Computed values

Fm-3m Pd(100) on P4/nmm LaCuOS(102)
functional: r2SCAN+rVV10
shortest nearest-neighbour distance across the interface: 2.05 Å
interface dipole potential step ΔV: 1.28 eV